GaTi15O32 [P-4m2] by r²SCANh -> density 3.98 g/cm3, decomposition energy (negative if stable) 45 meV per atom
Ba3Ru2O9 [R-3m] by r²SCAN -> G-modulus 51 GPa, elastic modulus (E) 133 GPa
Ga2SnTe [I-42d], (110) slab by r²SCAN (remark: on (110), next to Ga) -> activation barrier Ea for CH4(ads) dissociation calculated with the r2SCAN functional 1.97 eV, DFT-r2SCAN reaction barrier for CH4 dissociation starting from the free molecule and clean surface 1.887 eV, transition-state (TS) energy for CH4 splitting at the r2SCAN level 1.89 eV
CaPb2O3 [Pnma] by r²SCAN -> r2SCAN electronic dielectric constant 5.06
Zr4PdCd [P4/mmm] by r²SCAN -> heat of formation -0.31 eV per atom
TiVC2 [R-3m], neutral C vacancy (Vac_C) by r²SCAN -> change in net spin moment caused by a single vacancy 0.00 μ_B
Ni [Fm-3m] by r²SCAN -> compression modulus 220 GPa; vs experiment: bulk modulus = 190 GPa (polycrystal, 300 K)
MgRu2O6 [P42/mnm], interstitial F by r²SCAN (remark: with one O atom pushed out of its site, with the framework broken) -> E_bind (single F interstitial) -0.47 eV
Nb3AlC2 [P63/mmc], (10-10) surface by the study of adsorption in HSE06 (starting from r²SCAN's structures) -> hydrogen adsorption energy calculated with the HSE06 hybrid functional -0.65 eV, nitrogen adsorption energy calculated with the HSE06 hybrid functional -1.67 eV, ΔΔE_ads(H − N) from HSE06 hybrid DFT 1.02 eV
Sr7AgTi6Ir2O24 [P1] by HSE -> net magnetic moment μ 0.07 μB per atom
MgZr6Sn [P-6m2] by GGA-PBEsol -> density 6.64 g/cm3, decomposition energy (negative if stable) 5 meV per atom, density of states at the Fermi energy 0.49 per eV per atom
Hf2Ag [I4/mmm] by GGA-PBEsol -> density 12.92 g/cm3, decomposition energy (negative if stable) -35 meV per atom, density of states at the Fermi energy 0.41 per eV per atom
TiNbSbO6 [P-1], start: r²SCAN by GW (G0W0 from r²SCAN) -> calculated electronic band gap 3.93 eV
hcp Zn [P63/mmc] by r²SCAN+rVV10 -> average surface energy γ_avg of the Wulff particle 0.86 J/m², percentage area of the main crystallographic form in the equilibrium habit 36 %, degree of flatness of the equilibrium particle shape 1.55, elongation of the equilibrium crystal habit 1, sphericity (Wulff construction) 0.90, nanoparticle formation energy (size 5 nm) 0.101 eV per atom; vs experiment: mean surface energy = 0.83 J/m² (at melting point)
8H-SiC [P63mc], (10-10) slab by r²SCAN -> γ_surf 3.79 J/m²; vs experiment: SiC (hexagonal, P63mc): mean surface energy = 3 J/m²
Au2CdSn [P21/m], (10-1) slab by r²SCAN -> γ_surf 0.55 J/m²
Ba24Bi15O60(PO4) [R3m] by HSE -> calculated band gap including spin-orbit coupling 2.85 eV
Hg3BeTe4 [I-42m] by HSE -> calculated Eg (direct) 0.86 eV, calculated band gap including spin-orbit coupling 0.56 eV
CuZn7In16O32 [P-43m] by r²SCANh -> density 6.76 g/cm3, decomposition energy (negative if stable) 47 meV per atom
Bi8CoSi7O28 [P1] by r²SCAN -> G-modulus 32 GPa, elastic modulus (E) 82 GPa
ordered MgTe0.5Se0.5 [R3m], Mg-site Cu (Cu_Mg) by the study of a defect (r²SCAN+rVV10, against HSE06's band edges) -> E_f(defect) at EF = (EV + EC)/2 for the most favorable chemical potentials 0.61 eV
chalcopyrite-type CuPN2 by the study of doping limits (r²SCAN, against HSE06's band edges) -> depth of the n-type pinning level below the bottom of the conduction band 2.32 eV, E_pin(p-type) − E_VBM -1.36 eV, lower of the two doping limits, each measured into the gap from its band edge -1.36 eV
Nd2Al3Ge [Pmm2] by r²SCAN+rVV10 -> G-modulus 58 GPa, elastic modulus (E) 139 GPa
Na2MgSnTe4 [I222] by r²SCAN+rVV10 -> heat of formation -0.76 eV per atom